When Ge substituting for Ga (Ge_Ga) (site 2 of 2) in In2Ga2SSe3 (space group P3m1) (1 in 8) is calculated with PBE+D3(BJ), the substitutional energy is 1.36 eV.